DFT results

formula; symmetry; case; method; remark; result
zircon-type hafnium orthosilicate; -; Sn incorporated on the Hf sublattice, net spin 1 μB at charge -1 and 0 μB at charge -2; HISS; "one charge is never the lowest (negative U); such values missed their lab check"; "Eem^vert (e⁻ capture, initial q = -1) 0.99 eV; vertical optical ionization energy, electron to the conduction band, initial charge state -2 3.82 eV; photon energy of vertical emission on hole capture at charge -2, if radiative 4.38 eV; vertical photoionisation energy for hole release from charge state -1 7.21 eV"
interstitial H in amorphous In-Ga-Sn oxide (In:Ga:Sn = 4:1:1); -; 155-atom sample no. 3; HSE06 (relaxed in HSE06) + transition-state theory with r2SCAN prefactors; "a learned potential made the glass; the activation energy is too high, to judge by measurements on In-Ga-Zn oxides; the highest saddle's energy is only estimated"; "log10 D (cm²/s) at 100 °C, q = +1 -18.8; log10 D (cm²/s) at 200 °C, q = +1 -15.1; log10 D (cm²/s) at 300 °C, q = +1 -12.7; log10 D (cm²/s) at 400 °C, q = +1 -11.0"
polar orthorhombic (Pca21) ZrO2 with Ti on 12.5% of the cation sites; -; (001) film at 0% biaxial strain, one quasi-random Zr28Ti4O64 cell, uniform polarization reversal with oxygen crossing the cation planes, through Pbcm; r2SCAN+rVV10; "this method missed its lab check; real films switch at far lower fields"; "Ec (intrinsic, max. path slope, forward) 11.8 MV/cm; homogeneous-switching coercive field from the path's steepest slope, backward 11.9 MV/cm"
HfZrO4; Pc; C on O's site next to Sr on Hf's site, polar orthorhombic phase, Hf and Zr in alternate (001) planes, charge +1, spin 1/2, on the O site with 2 Hf and 2 Zr at a mean 2.19 Å, about C1 symmetry, nucleus: Zr with 7 O at 2.01 to 2.31 Å, 3.26 Å from the atom with the most spin; hybrid DFT (HSE06); "this charge is never the stable one; the isotropic part is numerically unsure by about 3 MHz; the isotropic part lacks core polarization"; isotropic ⁹¹Zr HFCC -19.4 MHz
reaction AlCpI* → Al(Cp)* + I* on Al/Cu-terminated θ-CuAl2(101); -; -; harmonic transition-state theory on r2SCAN+rVV10//rev-vdW-DF2; the same calculation in rev-vdW-DF2 missed its lab check on barriers; "log10 of the forward rate constant in s⁻¹ at 200 °C 10.2; log10 of the forward rate constant in s⁻¹ at 300 °C 10.6; log10 of the forward rate constant in s⁻¹ at 400 °C 10.9; base-10 logarithm of the per-site reverse rate constant in s⁻¹ at 300 °C and unit coverages 7.2"
clean Mo(110) surface; -; C atom (bonded to 3 H and F) of intact adsorbed CH3F, coverage 0.89 per nm²; RPBE ΔSCF on r2SCAN+rVV10 geometries; not checked against measurements; ΔBE(C 1s) vs. C bonded to 3 H and F in CH3F(g) (adsorbate-free surface work function added) -2.14 eV
PdSi (palladium monosilicide); Pnma, no. 62; freestanding (010) thin film (t = 0.52 nm), 3 atomic layers; RPBE on rescaled r2SCAN geometries; not checked against measurements; "E − E_bulk per atom at 0 K 0.389 eV atom⁻¹; surface excess energy based on nominal area at 0 K 1.07 J/m²"
amorphous In-Ga-Zn oxide (In:Ga:Zn = 2:3:1); -; "Ga atom (with a share of the trapped electrons; neighbours O at 1.84, 1.92 and 1.93 Å; nearest metal In at 2.75 Å; 1.98 Å from the defect) at an O vacancy (charge 0; the missing O was bonded to 1 In, 1 Ga and 1 Zn; nearest metals In at 1.8 Å, Ga at 2.0 Å, Zn at 2.2 Å, In at 3.3 Å and In at 3.5 Å)"; DFT (r2SCAN); "not checked against measurements; a learned potential made the glass; includes a lasting rearrangement of the glass; with the core hole its sign may differ"; "initial-state Ga 1s core-level binding energy shift relative to the Ga average in the defect-free film 0.34 eV; Ga 1s BE shift (initial state only, same atom, defective minus pristine) 0.00 eV"
GaN (gallium(III) nitride); -; Si-Fe pair (Si_{Ga}–Fe_{Ga}), charge +1, spin 5/2, about C1 symmetry, nucleus: Fe with 4 N at 1.95 to 2.03 Å, part of the defect and with the most spin; hybrid DFT (HSE06); "transition-metal guests' couplings missed their lab check; the orbital term is left out, and may be large"; "isotropic component of the ⁵⁷Fe A tensor -15.2 MHz; anisotropic ⁵⁷Fe hyperfine coupling constant b (A∥ = a + 2b) -0.11 MHz"
heavily doped GaSb (F-43m) with 3.12% substitution of Ga by Zn ([Zn] = 5.5×10²⁰ cm⁻³); -; periodic array of neutral dopants, at the undoped r2SCAN+rVV10 lattice, no spin-orbit coupling; DFT (r2SCAN); not checked against measurements; "energy of the L valley above the CBM (undoped) 0.194 eV; doping-induced shift of the L valley relative to the conduction band edge -0.017 eV; energy of the Δ valley (0.81 of the way from Γ to X) above the conduction band minimum in the undoped host 0.557 eV; change from undoped to doped in the band-edge-referenced energy of the conduction valley 0.81 of the way from the zone centre to X -0.021 eV"
amorphous In-Ga-Zn oxide (In:Ga:Zn = 1:2:1); -; "O atom (bonded to 1 Ga and 2 Zn; 3.39 Å from the defect) at an O vacancy (charge +2; the missing O was bonded to 1 In and 2 Ga; nearest metals Ga at 2.0 Å, In at 2.4 Å, Ga at 3.0 Å, Ga at 3.1 Å and Ga at 3.2 Å)"; DFT (r2SCAN); "such values missed their lab check; a learned potential made the glass; the sign means little, as η is near 1"; "¹⁷O QCC (C_Q) 4.92 MHz; asymmetry parameter η of the electric field gradient tensor 0.97"
SiH3CH3(ad) → CH3(ad) + SiH3(ad) on RhSi(011) (MnP prototype, axis lengths b < a < c, Si-terminated) with Si precoverage 12.6 nm⁻²; -; 1.58 nm² cell; optB88-vdW//rev-vdW-DF2; "not checked against measurements; the search may have missed a lower arrangement of the layer"; reaction energy relative to isolated adsorbed species, without coadsorbate interactions -0.74 eV